Calculated properties

| crystal | symmetry | system | method | remark | result |
|---|---|---|---|---|---|
| 4H-SiC | P6₃mc, no. 186 | O in an interstitial position adjacent to Si on the C site, C(k) site, total magnetization 1 μ_B (q = +3) and 0 μ_B (q = +2) | HISS | one charge is never the lowest (negative U); such barriers missed their lab check, and real ones can be far lower | classical capture barrier from the configuration-coordinate curves (hole capture at charge +2) 0.04 eV; Marcus capture barrier (hole capture at charge +2) 0.04 eV |
| α-Al₂O₃ | - | missing O atom adjacent to substitutional La on the Al site, spin-polarized, total moment 0 μB at charge state +2 and 1 μB at charge state +1, not the lowest-energy structure but a metastable one at charge state +1 | DD-r²SCAN | such barriers missed their lab check, and real ones can be far lower | classical capture barrier from the configuration-coordinate curves (electron capture at charge +2) 2.11 eV; Marcus capture barrier (electron capture at charge +2) 1.75 eV; Marcus capture barrier (hole capture at charge +1) 2.44 eV |
| gallium nitride GaN | - | missing Ga atom adjacent to substitutional Zn on the Ga site, spin-polarized, total moment 2 μB at charge state -2 and 1 μB at charge state -3, not the lowest-energy structure but a metastable one at charge state -3 | DD-r²SCAN | the pair isn't bound at some charges; such barriers missed their lab check, and real ones can be far lower | classical capture barrier from the configuration-coordinate curves (electron capture at charge -2) 0.09 eV; Marcus capture barrier (electron capture at charge -2) 0.11 eV; Marcus capture barrier (hole capture at charge -3) 1.38 eV |
| monoclinic ZrO₂ | P2₁/c, no. 14 | substitutional Cl on the O site, 3-coordinate O site, mean O–Zr bond length 2.09 Å, spin-only moments 1 μB (charge +2) and 0 μB (charge +1) | HISS | one charge is never the lowest (negative U); the host also self-traps holes; from an extrapolated curve; such barriers missed their lab check, and real ones can be far lower | classical capture barrier from the configuration-coordinate curves (hole capture at charge +1) 0.05 eV; Marcus capture barrier (hole capture at charge +1) 0.05 eV |